Computed values

With r2SCAN, averaged at 300 K, we obtain for CdCu2SiSe4 [I-4] a mean hole mass of 1.00 mₑ.

With r2SCAN, averaged at 300 K, we obtain for the thallium copper zirconium sulfide TlCuZrS3 [Cmcm] a mean hole mass of 0.74 mₑ.

Calculations on Al2TeO6 [P-31m] with a calculation of effective masses (r2SCAN on HSE06's structure, without spin-orbit coupling) yield a mean hole mass of 1.69 mₑ, a density-of-states mass of the electrons of 0.36 mₑ, an electron mass in the lightest direction of 0.33 mₑ, an electron mass in the heaviest direction of 0.40 mₑ, an electrons' distance to the next band at their edge of 5.00 eV and a density-of-states mass of the holes of 3.28 mₑ.

Calculations on hexagonal GeSb2Te4 [R-3m] with r2SCAN+D4, averaged at 300 K yield a mean hole mass of 0.13 mₑ.